With r²SCAN+rVV10, we obtain for one CH4 molecule in amorphous organosilicate dielectric (SiCOH) averaging 0.33 methyl groups per silicon atom (simulated as Si30C10O55H30) (at rest in the deepest energy well of a single cell, centered 2.55 Å from the closest atom of the undisturbed matrix, with a closest H–H contact of 2.41 Å) (remark: the glass is a bond-switching model) a harmonic wavenumber of the guest with the glass held still (highest mode) of 3140 cm-1, a harmonic wavenumber of the guest with the glass held still (2nd highest mode) of 3140 cm-1, a harmonic wavenumber of the guest with the glass held still (3rd highest mode) of 3130 cm-1, a harmonic wavenumber of the guest with the glass held still (4th highest mode) of 3010 cm-1, a harmonic wavenumber of the guest with the glass held still (5th highest mode) of 1540 cm-1 and a harmonic wavenumber of the guest with the glass held still (6th highest mode) of 1540 cm-1.
Calculations on one H2O molecule in porous low-k organosilicate glass (SiCOH) with two methyl groups per three Si atoms (simulated as Si27C18O45H54) (static, min.-energy site, 1 cell, d(center–nearest atom) = 2.69 Å in pristine glass, min. contact d(H···O) = 1.99 Å) with r²SCAN+rVV10 (remark: the glass is a bond-switching model) yield a harmonic wavenumber of the guest with the glass held still (highest mode) of 3780 cm-1, a harmonic wavenumber of the guest with the glass held still (2nd highest mode) of 3680 cm-1, a harmonic wavenumber of the guest with the glass held still (3rd highest mode) of 1650 cm-1, a harmonic wavenumber of the guest with the glass held still (4th highest mode) of 470 cm-1, a harmonic wavenumber of the guest with the glass held still (5th highest mode) of 410 cm-1 and a harmonic wavenumber of the guest with the glass held still (6th highest mode) of 390 cm-1.
With r²SCAN+rVV10, we obtain for one H2O molecule in B- and P-doped silica glass with B:P:Si = 3:2:14 (simulated as Si28B6P4O75) (transition state at the bottleneck of one simulation cell, in a ring of 6 Si, 1 B, 1 P and 8 O atoms, centered 2.13 Å from the nearest atom of the unperturbed glass, shortest contact H–O 1.77 Å) (remark: the glass is a bond-switching model; a lower path may be missing) a harmonic wavenumber of the guest with the glass held still (highest mode) of 3710 cm-1, a harmonic wavenumber of the guest with the glass held still (2nd highest mode) of 3540 cm-1, a harmonic wavenumber of the guest with the glass held still (3rd highest mode) of 1620 cm-1, a harmonic wavenumber of the guest with the glass held still (4th highest mode) of 790 cm-1, a harmonic wavenumber of the guest with the glass held still (5th highest mode) of 620 cm-1 and a harmonic wavenumber of the guest with the glass held still (6th highest mode) of 390 cm-1.
Calculations on one triplet O2 molecule in ordinary-density a-SiO2 constructed with a bond-switching algorithm (at one cell's bottleneck, in a ring of 9 Si and 9 O atoms, centred 1.98 Å from the nearest atom of the undisturbed glass, closest contact O to O 2.49 Å, at the transition state) with r²SCAN+rVV10 (remark: the glass is a bond-switching model; the search can miss sites where the gas takes an electron or reacts) yield a harmonic wavenumber of the guest with the glass held still (highest mode) of 1620 cm-1, a harmonic wavenumber of the guest with the glass held still (2nd highest mode) of 280 cm-1, a harmonic wavenumber of the guest with the glass held still (3rd highest mode) of 270 cm-1, a harmonic wavenumber of the guest with the glass held still (4th highest mode) of 110 cm-1 and a harmonic wavenumber of the guest with the glass held still (5th highest mode) of 90 cm-1.
Calculations on one CH4 molecule in amorphous SiBCN with 8% H (modelled as Si28B24N54C8H10) (at one cell's bottleneck, in a ring of 8 Si, 3 B and 11 N atoms, centred 1.61 Å from the nearest atom of the undisturbed glass, closest contact H to H 1.89 Å, at the transition state) with r²SCAN+rVV10 (remark: the glass is a bond-switching model; for the intact gas, which may also react with the glass) yield a harmonic wavenumber of the guest with the glass held still (7th highest mode) of 1370 cm-1, a harmonic wavenumber of the guest with the glass held still (8th highest mode) of 1350 cm-1, a harmonic wavenumber of the guest with the glass held still (9th highest mode) of 1320 cm-1, a harmonic wavenumber of the guest with the glass held still (10th highest mode) of 600 cm-1, a harmonic wavenumber of the guest with the glass held still (11th highest mode) of 480 cm-1 and a harmonic wavenumber of the guest with the glass held still (12th highest mode) of 440 cm-1.
With r²SCAN+rVV10, we obtain for one CH4 molecule in organosilicate glass (SiCOH) with one methyl group to each Si (modelled as Si22C22O33H66) (at one cell's lowest site, centred 2.48 Å from the nearest atom of the undisturbed glass, closest contact H to H 2.23 Å, at rest) (remark: the glass is a bond-switching model) a harmonic wavenumber of the guest with the glass held still (7th highest mode) of 1330 cm-1, a harmonic wavenumber of the guest with the glass held still (8th highest mode) of 1310 cm-1, a harmonic wavenumber of the guest with the glass held still (9th highest mode) of 1310 cm-1, a harmonic wavenumber of the guest with the glass held still (10th highest mode) of 290 cm-1, a harmonic wavenumber of the guest with the glass held still (11th highest mode) of 210 cm-1 and a harmonic wavenumber of the guest with the glass held still (12th highest mode) of 140 cm-1.
With r²SCAN+rVV10, we obtain for one H2 molecule in amorphous hydrogenated silicon carbide (a-SiC:H) containing 42 at.% hydrogen (Si40C44H60 model) (at rest in the deepest energy well of a single cell, centered 2.37 Å from the closest atom of the undisturbed matrix, with a closest H–H contact of 2.11 Å) (remark: the glass is a bond-switching model) a harmonic wavenumber of the guest with the glass held still (highest mode) of 4330 cm-1, a harmonic wavenumber of the guest with the glass held still (2nd highest mode) of 410 cm-1, a harmonic wavenumber of the guest with the glass held still (3rd highest mode) of 300 cm-1, a harmonic wavenumber of the guest with the glass held still (4th highest mode) of 260 cm-1, a harmonic wavenumber of the guest with the glass held still (5th highest mode) of 200 cm-1 and a harmonic wavenumber of the guest with the glass held still (6th highest mode) of 130 cm-1.
Calculations on one CO2 molecule in a-SiCN:H (39 at.% H, Si36N22C28H54) (TS structure at the bottleneck window of one cell, a ring made up of 13 Si, 10 C and 3 N, centered 1.98 Å from the nearest atom of the guest-free glass, shortest contact r(O···H) = 2.27 Å) with r²SCAN+rVV10 (remark: the glass is a bond-switching model; for the intact gas, which may also react with the glass) yield a harmonic wavenumber of the guest with the glass held still (highest mode) of 2410 cm-1, a harmonic wavenumber of the guest with the glass held still (2nd highest mode) of 1350 cm-1, a harmonic wavenumber of the guest with the glass held still (3rd highest mode) of 630 cm-1, a harmonic wavenumber of the guest with the glass held still (4th highest mode) of 620 cm-1, a harmonic wavenumber of the guest with the glass held still (5th highest mode) of 220 cm-1 and a harmonic wavenumber of the guest with the glass held still (6th highest mode) of 150 cm-1.
Calculations on one N2 molecule in amorphous Si4O5N2 network (at one cell's bottleneck, in a ring of 6 Si, 3 N and 3 O atoms, centred 2.06 Å from the nearest atom of the undisturbed glass, closest contact N to N 2.38 Å, at the transition state) with r²SCAN+rVV10 (remark: a learned potential made the glass) yield a harmonic wavenumber of the guest with the glass held still (highest mode) of 2450 cm-1, a harmonic wavenumber of the guest with the glass held still (2nd highest mode) of 420 cm-1, a harmonic wavenumber of the guest with the glass held still (3rd highest mode) of 410 cm-1, a harmonic wavenumber of the guest with the glass held still (4th highest mode) of 270 cm-1 and a harmonic wavenumber of the guest with the glass held still (5th highest mode) of 180 cm-1.
With r²SCAN+rVV10, we obtain for one Cl2 molecule in amorphous SiOCN with 11% H (modelled as Si40O40N18C10H14) (at one cell's lowest site, centred 2.32 Å from the nearest atom of the undisturbed glass, closest contact Cl to H 2.40 Å, at rest) (remark: the glass is a bond-switching model; for the intact gas, which may also react with the glass) a harmonic wavenumber of the guest with the glass held still (highest mode) of 490 cm-1, a harmonic wavenumber of the guest with the glass held still (2nd highest mode) of 180 cm-1, a harmonic wavenumber of the guest with the glass held still (3rd highest mode) of 120 cm-1, a harmonic wavenumber of the guest with the glass held still (4th highest mode) of 90 cm-1, a harmonic wavenumber of the guest with the glass held still (5th highest mode) of 80 cm-1 and a harmonic wavenumber of the guest with the glass held still (6th highest mode) of 70 cm-1.
With r²SCAN+rVV10, we obtain for one Kr atom in amorphous sp²-BN (TS geometry, diffusion bottleneck of a single cell, ring with 8 B and 8 N, center 2.02 Å from the nearest atom of the guest-free host, shortest contact d(Kr–B) = 2.48 Å) (remark: the glass is a bond-switching model) a harmonic wavenumber of the guest with the glass held still (highest mode) of 240 cm-1 and a harmonic wavenumber of the guest with the glass held still (2nd highest mode) of 100 cm-1.
Calculations on one Cl2 molecule in phosphorus-doped oxide (PSG) with 1 P per 8 Si (Si32P4O74 cell) (saddle point at the diffusion bottleneck in one simulation cell, ring of 8 Si + 1 P + 9 O, center 2.17 Å from the nearest unperturbed host atom, closest contact d(Cl–O) = 2.72 Å) with r²SCAN+rVV10 (remark: the glass is a bond-switching model) yield a harmonic wavenumber of the guest with the glass held still (highest mode) of 550 cm-1, a harmonic wavenumber of the guest with the glass held still (2nd highest mode) of 220 cm-1, a harmonic wavenumber of the guest with the glass held still (3rd highest mode) of 160 cm-1, a harmonic wavenumber of the guest with the glass held still (4th highest mode) of 130 cm-1 and a harmonic wavenumber of the guest with the glass held still (5th highest mode) of 100 cm-1.
With r²SCAN+rVV10, we obtain for one CO2 molecule in amorphous hydrogenated silicon nitride (SiN:H) with 20 atomic percent hydrogen (simulation cell Si44N62H26) (static, min.-energy site, 1 cell, d(center–nearest atom) = 1.74 Å in pristine glass, min. contact d(O···H) = 1.97 Å) (remark: the glass is a bond-switching model; for the intact gas, which may also react with the glass) a harmonic wavenumber of the guest with the glass held still (highest mode) of 2410 cm-1, a harmonic wavenumber of the guest with the glass held still (2nd highest mode) of 1360 cm-1, a harmonic wavenumber of the guest with the glass held still (3rd highest mode) of 590 cm-1, a harmonic wavenumber of the guest with the glass held still (4th highest mode) of 570 cm-1, a harmonic wavenumber of the guest with the glass held still (5th highest mode) of 240 cm-1 and a harmonic wavenumber of the guest with the glass held still (6th highest mode) of 180 cm-1.
With r²SCAN+rVV10, we obtain for one Cl2 molecule in organosilicate glass (SiCOH) with CH2 as a quarter of its bridges (modelled as Si32C16O48H32) (at one cell's lowest site, centred 2.44 Å from the nearest atom of the undisturbed glass, closest contact Cl to H 2.62 Å, at rest) (remark: the glass is a bond-switching model; for the intact gas, which may also react with the glass) a harmonic wavenumber of the guest with the glass held still (highest mode) of 520 cm-1, a harmonic wavenumber of the guest with the glass held still (2nd highest mode) of 130 cm-1, a harmonic wavenumber of the guest with the glass held still (3rd highest mode) of 120 cm-1, a harmonic wavenumber of the guest with the glass held still (4th highest mode) of 80 cm-1, a harmonic wavenumber of the guest with the glass held still (5th highest mode) of 70 cm-1 and a harmonic wavenumber of the guest with the glass held still (6th highest mode) of 40 cm-1.
Calculations on one N2 molecule in amorphous Ta2O5 network (at the saddle point of the hop through one cell's limiting aperture, a ring window of 5 Ta and 5 O atoms, centered 1.86 Å from the closest atom of the undeformed glass, nearest contact N–O 2.59 Å) with r²SCAN+rVV10 (remark: a learned potential made the glass) yield a harmonic wavenumber of the guest with the glass held still (highest mode) of 2450 cm-1, a harmonic wavenumber of the guest with the glass held still (2nd highest mode) of 280 cm-1, a harmonic wavenumber of the guest with the glass held still (3rd highest mode) of 270 cm-1, a harmonic wavenumber of the guest with the glass held still (4th highest mode) of 220 cm-1 and a harmonic wavenumber of the guest with the glass held still (5th highest mode) of 110 cm-1.
With r²SCAN+rVV10, we obtain for one NO molecule in a-C:H network whose H atomic fraction is 36% (represented by C96H54) (one cell's bottleneck, TS, ring atoms: 17 C, center to nearest atom of undisturbed glass: 1.46 Å, shortest contact: N–H 1.98 Å) (remark: the glass is a bond-switching model; the search can miss sites where the gas takes an electron or reacts; a lower path may be missing) a harmonic wavenumber of the guest with the glass held still (highest mode) of 1790 cm-1, a harmonic wavenumber of the guest with the glass held still (2nd highest mode) of 350 cm-1, a harmonic wavenumber of the guest with the glass held still (3rd highest mode) of 260 cm-1, a harmonic wavenumber of the guest with the glass held still (4th highest mode) of 230 cm-1 and a harmonic wavenumber of the guest with the glass held still (5th highest mode) of 200 cm-1.